## Ni5S5O3 (space group Cm)
HSEsol results
D(E) averaged from about 0.4 eV below to about 0.4 eV above E$_{F}$: 0.230 states/eV per atom